- TiSe, (100)-oriented film, approximately 10 Å thick: GGA-PBE density of states N(E) averaged over approximately EF ± 0.2 eV 0.797 states/eV per atom
- RhSn [P213], (001) surface, 5.1 Å film: optB88-vdW density of states N(E) averaged over approximately EF ± 0.2 eV 0.549 states/eV per atom
- ZrSi2-type HfGe2, (010) slab, 14.7 Å thin film: GGA-PBEsol density of states N(E) averaged over approximately EF ± 0.2 eV 0.334 states/eV per atom
- HfTaSe4 [P2/m]: DFT-LDA density of states N(E) averaged over approximately EF ± 0.2 eV 0.332 states/eV per atom
- Ni2AsBi [P-6m2], (11-20) surface, 5.7 Å film: GGA-PBEsol density of states N(E) averaged over approximately EF ± 0.2 eV 0.768 states/eV per atom
- SrCo2As2 [I4/mmm]: GGA-PBE density of states N(E) averaged over approximately EF ± 0.2 eV 0.681 states/eV per atom, spin polarisation in the vicinity of the Fermi level 27.01 %, largest single-site spin moment (m_max) 0.526 Bohr magnetons
- HfZrCN [R3m], (11-20) slab, 4.9 Å thin film: GGA-PBE (remark: doubtful) density of states N(E) averaged over approximately EF ± 0.2 eV 0.442 states/eV per atom
- PtPdS4 [P2/m]: DFT-LDA density of states N(E) averaged over approximately EF ± 0.2 eV 0.240 states/eV per atom
- NiZnS4 [P21/c], (010) surface, 5.7 Å film: GGA-PBEsol density of states N(E) averaged over approximately EF ± 0.2 eV 0.676 states/eV per atom
- CoNiSi2 [P2_1], (001) slab, 8.9 Å thin film: GGA-PBE density of states N(E) averaged over approximately EF ± 0.2 eV 0.509 states/eV per atom
- MoSi [P2_13]: r2SCAN meta-GGA density of states N(E) averaged over approximately EF ± 0.2 eV 0.637 states/eV per atom
- Rh, (111) slab, 6.6 Å thin film: GGA-PBE density of states N(E) averaged over approximately EF ± 0.2 eV 1.746 states/eV per atom
- TaWO4 [Cmmm], (010) surface, 10.7 Å film: GGA-PBE density of states N(E) averaged over approximately EF ± 0.2 eV 0.440 states/eV per atom
- HfNbS4 [P2/m]: optB88-vdW density of states N(E) averaged over approximately EF ± 0.2 eV 0.388 states/eV per atom
- Ru2Pt2NiAl5 [P4mm], (110) slab, 4.4 Å thin film: GGA-PBEsol density of states N(E) averaged over approximately EF ± 0.2 eV 0.833 states/eV per atom
- Au, (111)-oriented film, approximately 9 Å thick: r2SCAN meta-GGA (remark: doubtful) density of states N(E) averaged over approximately EF ± 0.2 eV 0.373 states/eV per atom
- B1 HfN, (001) slab, 18.2 Å thin film: GGA-PBEsol density of states N(E) averaged over approximately EF ± 0.2 eV 0.304 states/eV per atom
- B1 ZrN: WC density of states N(E) averaged over approximately EF ± 0.2 eV 0.327 states/eV per atom, avg. Fermi velocity vF 10.35 10⁵ m/s
- HfWN2 [P-6m2], (11-20) slab, 4.4 Å thin film: GGA-PBEsol density of states N(E) averaged over approximately EF ± 0.2 eV 0.756 states/eV per atom
- InAu3O2 [R-3m], (0001) slab, 13.5 Å thin film: GGA-PBEsol density of states N(E) averaged over approximately EF ± 0.2 eV 0.019 states/eV per atom
- Ag2Cu, (0001)-oriented film, film thickness ~13 Å, {111}-oriented with respect to the parent cubic axes, Cd in place of the outermost Ag: WC density of states N(E) averaged over approximately EF ± 0.2 eV 0.301 states/eV per atom
- ZrNbN2 [P-6m2]: r2SCAN meta-GGA density of states N(E) averaged over approximately EF ± 0.2 eV 0.385 states/eV per atom, avg. Fermi velocity vF 4.228 10⁵ m/s
- LiSc2Ga2 [P4/mbm]: MS2 density of states N(E) averaged over approximately EF ± 0.2 eV 0.688 states/eV per atom
- CoNiSi4 [P4/nmm], (100) slab, 3.8 Å thin film: DFT-LDA density of states N(E) averaged over approximately EF ± 0.2 eV 0.506 states/eV per atom
- ZrV2CN2 [P3m1], (11-20) slab, 9.1 Å thin film: GGA-PBEsol density of states N(E) averaged over approximately EF ± 0.2 eV 0.538 states/eV per atom
- WMo2 [P-3m1]: DFT-LDA density of states N(E) averaged over approximately EF ± 0.2 eV 0.578 states/eV per atom, avg. Fermi velocity vF 7.430 10⁵ m/s
- TaP [P-6m2], (11-20) surface, 9.9 Å film: GGA-PBEsol density of states N(E) averaged over approximately EF ± 0.2 eV 0.481 states/eV per atom
- RuNiGe2 [P21], (001) surface, 14.2 Å film: GGA-PBEsol density of states N(E) averaged over approximately EF ± 0.2 eV 0.537 states/eV per atom
- Nb2AsP [Imm2]: WC (remark: doubtful) density of states N(E) averaged over approximately EF ± 0.2 eV 0.186 states/eV per atom
- Na2Au [I4/mcm], (101) slab, 8.7 Å thin film: DFT-LDA (remark: doubtful) density of states N(E) averaged over approximately EF ± 0.2 eV 0.322 states/eV per atom
- umangite (Cu3Se2), (100) slab, 12.8 Å thin film: GGA-PBE density of states N(E) averaged over approximately EF ± 0.2 eV 0.733 states/eV per atom
- TiPtSi2 [Pmn2_1], (100) slab, 5.3 Å thin film: GGA-PBEsol density of states N(E) averaged over approximately EF ± 0.2 eV 0.920 states/eV per atom